Calculated properties

surface reaction Rh(CH$_2$CHCH$_2$)(CO)$_2$* → Rh(CH$_2$CCH$_2$)(CO)$_2$* + H* over MnP-structured RhSi(011), Si-terminated, axes b < a < c, with a preadsorbed I density of 7.6 per nm², A = 1.58 nm² / harmonic transition-state theory on r2SCAN+rVV10//rev-vdW-DF2 (remark: the same calculation in rev-vdW-DF2 missed its lab check on clean surfaces' barriers; may be too fast, as any rise to the separated fragments isn't counted) / log₁₀ of the reaction probability per gas-surface collision at 300 °C, without blocking by the layer: -24.6
the reaction Ru(hfac)2(CO)2* → Ru(hfac)(CO)2* + hfac* on Ru(0001) precovered with 5.0 O per nm², 1.59 nm² cell, hfac: hexafluoroacetylacetonate / harmonic transition-state theory on RPBE//rev-vdW-DF2 (remark: the barrier may be too high, as the path starts above the reactants' lowest state; any barrier to entering the layer is left out; DFT didn't follow the whole path; may be too fast, as any rise to the separated fragments isn't counted) / log₁₀ of the reaction probability per gas-surface collision at 300 °C, without blocking by the layer: -30.2
elementary step TaI$_5$* → TaI$_4$* + I* on the Si-terminated (10$\bar{1}$2) surface of TaSi$_2$ at a preadsorbed Si coverage of 11.8 nm⁻², A = 1.53 nm² / harmonic transition-state theory on rev-vdW-DF2 (remark: this method missed its lab check on clean surfaces' barriers; the saddle has no imaginary mode on a rigid slab; may be too fast, as any rise to the separated fragments isn't counted) / log10 of the reaction probability per gas-surface collision at 300 °C: 0.0
loss of one H atom from adsorbed CH$_3$CH(CH$_3$)OH to the Mo(110) surface, leaving CH$_3$CH(CH$_3$)O* and H*, at a (CH$_3$)$_3$CN precoverage of 2.9 per nm², A = 1.75 nm² / harmonic transition-state theory on optB88-vdW//rev-vdW-DF2 (remark: the same calculation in rev-vdW-DF2 missed its lab check on clean surfaces' barriers; any barrier to entering the layer is left out; may be too fast, as any rise to the separated fragments isn't counted) / log₁₀ of the reaction probability per gas-surface collision at 300 °C, without blocking by the layer: -0.7
dissociation of adsorbed H$_2$O$_2$ into adsorbed OOH and H on Cl-precovered Rh(111) (6.0 Cl atoms per nm²), A = 1.01 nm² / harmonic transition-state theory on RPBE//rev-vdW-DF2 (remark: any barrier to entering the layer is left out) / log₁₀ of the reaction probability per gas-surface collision at 300 °C, without blocking by the layer: -9.6
Al(CH$_3$)$_2$Cl* dissociation to Al(CH$_3$)Cl* and CH$_3$* on the Al-terminated Al$_3$Ta(110) surface at a precoverage of 7.2 Br nm⁻², A = 1.4 nm² / harmonic transition-state theory on rev-vdW-DF2 (remark: this method missed its lab check on clean surfaces' barriers; the barrier may be far too high, as the path may not begin at the reactant's lowest pose; the surface itself rearranges; counts from the reactant's rearranged layer; the top may be too high, as its layer is in a higher form than the reactant's; may include a further rebuilding of the surface; may be too fast, as any rise to the separated fragments isn't counted) / log₁₀ of the reaction probability per gas-surface collision at 300 °C, without blocking by the layer: -12.7
SiH$_2$I$_2$* → SiHI$_2$* + H* on F-precovered, Si-terminated tetragonal MoSi$_2$(112) (14.5 F/nm²), A = 1.24 nm² / harmonic transition-state theory on optB88-vdW//rev-vdW-DF2 (remark: the same calculation in rev-vdW-DF2 missed its lab check on clean surfaces' barriers; the layer has a lower arrangement that the search missed; the surface itself rearranges; the layer rearranges into a higher form than its reference, and a lower one may exist; may include a further rebuilding of the surface) / log₁₀ of the reaction probability per gas-surface collision at 300 °C, without blocking by the layer: -10.8
SiH$_3$N(CH$_3$)$_2$* → SiH$_2$N(CH$_3$)$_2$* + H* on O-precovered, Si-terminated tetragonal WSi$_2$(112) (12.9 O/nm²), A = 1.24 nm² / harmonic transition-state theory on r2SCAN+rVV10//rev-vdW-DF2 (remark: the same calculation in rev-vdW-DF2 missed its lab check on clean surfaces' barriers; the surface itself rearranges; may include a further rebuilding of the surface; any barrier to entering the layer is left out; may be too fast, as any rise to the separated fragments isn't counted) / log₁₀ of the reaction probability per gas-surface collision at 300 °C, without blocking by the layer: -4.3
reaction Ru(EtCp)2* → Ru(EtCp)* + (EtCp)* on Al-terminated RuAl(100) precovered with 13.6 H per nm², A = 1.61 nm² / harmonic transition-state theory on optB88-vdW//rev-vdW-DF2 (remark: the same calculation in rev-vdW-DF2 missed its lab check on clean surfaces' barriers; any barrier to entering the layer is left out; DFT didn't follow the whole path; may be too fast, as any rise to the separated fragments isn't counted) / log₁₀ of the reaction probability per gas-surface collision at 300 °C, without blocking by the layer: -0.9
the reaction Al(N(CH3)2)3* → Al(N(CH3)2)2* + N(CH3)2* on Al/Sc-terminated Al3Sc(111) precovered with 5.4 I per nm², 2.03 nm² cell / harmonic transition-state theory on optB88-vdW//rev-vdW-DF2 (remark: the same calculation in rev-vdW-DF2 missed its lab check on clean surfaces' barriers; any barrier to entering the layer is left out; may be too fast, as any rise to the separated fragments isn't counted) / log₁₀ of the reaction probability per gas-surface collision at 300 °C, without blocking by the layer: -5.2
the reaction Ir(CH2CHCH2)(CO)3* → Ir(CH2CHCH)(CO)3* + H* on Ir(111) precovered with 5.6 NH per nm², 1.61 nm² cell / harmonic transition-state theory on rev-vdW-DF2 (remark: this method missed its lab check on clean surfaces' barriers; the layer has a lower arrangement that the search missed; the barrier may be far too high, as the path may not begin at the reactant's lowest pose; the layer rearranges into a higher form than its reference, and a lower one may exist; the search may have missed a lower arrangement of the layer; may be too fast, as any rise to the separated fragments isn't counted) / log₁₀ of the reaction probability per gas-surface collision at 300 °C, without blocking by the layer: 0.0
reaction Co(EtCp)2* → Co(cyclo[C(CHCH3)CHCHCHCH])(EtCp)* + H* on Si-terminated CoSi2(111) precovered with 5.4 Cl per nm², A = 1.49 nm² / harmonic transition-state theory on rev-vdW-DF2 (remark: this method missed its lab check on clean surfaces' barriers; may be too fast, as any rise to the separated fragments isn't counted) / log₁₀ of the reaction probability per gas-surface collision at 300 °C, without blocking by the layer: 0.0
the reaction Si3H8* → SiH3SiH2SiH2* + H* on Ni/Si-terminated NiSi(111) precovered with 1.9 dmap per nm², 1.54 nm² cell, dmap: 1-dimethylamino-2-propoxide / harmonic transition-state theory on optB88-vdW//rev-vdW-DF2 (remark: the same calculation in rev-vdW-DF2 missed its lab check on clean surfaces' barriers; the layer has a lower arrangement that the search missed; getting through the layer probably has a higher barrier; no saddle, as the path falls straight to the products) / log₁₀ of the reaction probability per gas-surface collision at 300 °C, without blocking by the layer: -0.5
the reaction AlCl3* → AlCl2* + Cl* on Al/Ni-terminated NiAl(110) precovered with 2.4 dmap per nm², 1.64 nm² cell, dmap: 1-dimethylamino-2-propoxide / harmonic transition-state theory on RPBE//rev-vdW-DF2 (remark: the layer has a lower arrangement that the search missed; the saddle has no imaginary mode on a rigid slab; the layer rearranges into a higher form than its reference, and a lower one may exist; any barrier to entering the layer is left out; may be too fast, as any rise to the separated fragments isn't counted) / log₁₀ of the reaction probability per gas-surface collision at 300 °C, without blocking by the layer: 0.0
the reaction Ti(CH3)Cl3* → Ti(CH3)Cl2* + Cl* on Si-terminated C54-TiSi2(111) precovered with 8.8 CH3 per nm², 1.36 nm² cell / harmonic transition-state theory on RPBE//rev-vdW-DF2 (remark: the barrier may be too high, as the path starts above the reactants' lowest state; the surface itself rearranges; the layer rearranges into a higher form than its reference, and a lower one may exist; may include a further rebuilding of the surface; may be too fast, as any rise to the separated fragments isn't counted) / log₁₀ of the reaction probability per gas-surface collision at 300 °C, without blocking by the layer: -36.9
reaction SiH3N(CH3)2* → N(CH3)2* + SiH3* on Si-terminated PtSi(011) (axes b < a < c) precovered with 3.8 CH2CHCH2 per nm², A = 1.58 nm² / harmonic transition-state theory on RPBE//rev-vdW-DF2 (remark: any barrier to entering the layer is left out; may be too fast, as any rise to the separated fragments isn't counted) / log₁₀ of the reaction probability per gas-surface collision at 300 °C, without blocking by the layer: -20.8